Computed values

Formula	Space group	System	Method	Remark	Result	measured
Ba2NiTeO6	Fm-3m	-	DFT-LDA	not the ground state	largest spin moment on one atom 1.521 μB	-
Sc3VO4Br4	Fmm2	at 3 GPa	vdW-DF2	-	largest spin moment on one atom 1.800 μB	-
Sr2CoZnO2Se2	P3m1	-1.5% uniaxial strain along [11-20]	v2-sregTM	not the ground state	largest spin moment on one atom 2.439 μB	-
BaCrF₆	R3̄m, rhombohedral	-	HSEsol	-	largest spin moment on one atom 2.005 μB	-
Cu₂O₆SiSn	Pmm2, orthorhombic	applied [100]–[010] shear of +0.75%	N12	not the ground state	largest spin moment on one atom 0.578 μB; energy relative to the unstrained cell 0.056 meV/atom; shear stress 0.172 GPa	-
CrF₆Rb	R3̄, rhombohedral	under biaxial strain of -1.2% in the (0001) plane	hybrid DFT (HSE06)	-	largest spin moment on one atom 0.899 μB; energy relative to the unstrained cell 0.518 meV/atom; mean in-plane stress, positive in tension -0.410 GPa	-
pyrophanite (MnO₃Ti)	R3̄, rhombohedral	-	hybrid DFT (HSE06)	not the ground state	largest spin moment on one atom 4.366 μB	ordered moment 4.55 μB (trigonal, for Mn, 4.2 K)
BaBr₆CsKMn	P3m1, trigonal	-	SCAN+rVV10	-	largest spin moment on one atom 4.517 μB	-
InNi₂Pt₃	P4/mmm, tetragonal	-	hybrid DFT (HSE06)	-	largest spin moment on one atom 1.370 μB	-
HgMn₃S₃Te	Pmm2, orthorhombic	-	DFT (r2SCAN)	not the ground state	largest spin moment on one atom 4.492 μB	-
Ce₃Li₂NaS₆	C2/m, monoclinic	-	AM05	-	largest spin moment on one atom 0.902 μB	-
oxygen	P4₂/mnm, tetragonal	at a pressure of 4.5 GPa	rVV10	-	largest spin moment on one atom 0.810 μB	-
MoSe₃TeV	P3m1, trigonal	-	r2SCAN+rVV10+SOC	-	largest spin moment on one atom 1.193 μB; largest orbital moment on one atom, in size 0.009 μB	-
Hg₂MnS₂Se₂Zn	P1, triclinic	under biaxial strain of +3% in the (001) plane	r2SCAN+rVV10	-	largest spin moment on one atom 4.397 μB	-
HgMnS₂	P3m1, trigonal	at the lattice parameters of CdHgS₂	hybrid DFT (HSE06)	-	largest spin moment on one atom 4.590 μB	-
Cl₄Fr₂I₂Mn	I4/mmm, tetragonal	under biaxial strain of +0.5% in the (001) plane	hybrid DFT (HSE06)	-	largest spin moment on one atom 3.733 μB; energy relative to the unstrained cell -38.26 meV/atom; mean in-plane stress, positive in tension 0.138 GPa	-
GdKTe₂	R3̄m, rhombohedral	-	r2SCAN+SOC	-	largest spin moment on one atom 6.782 μB; largest orbital moment on one atom, in size 0.010 μB	-
potassium hexafluororuthenate(V)	P312, trigonal	-	DD-RSH-CAM	-	largest spin moment on one atom 2.142 μB	-
vanadium(IV) selenide	R3m, rhombohedral	at a pressure of 1 GPa	MGGAC	-	largest spin moment on one atom 1.152 μB	-
InGaAlVAs4	Pm	+0.8% uniaxial strain along [100]	DFT-LDA	-	largest spin moment on one atom 2.236 μB	-
HgMn₄SeTe₄	I4̄, tetragonal	-	DFT (r2SCAN)	not the ground state	largest spin moment on one atom 4.533 μB	-
Bi₂CuMnO₆	C2/m, monoclinic	-	PBEsol+SOC	not the ground state	largest spin moment on one atom 2.699 μB; largest orbital moment on one atom, in size 0.031 μB	-
NiVF6	R-3	-	DFT (r2SCAN)	not the ground state	largest spin moment on one atom 1.737 μB	-
CuF₄Sr	I4/mcm, tetragonal	-	r2SCAN+D3(BJ)	-	largest spin moment on one atom 0.776 μB	-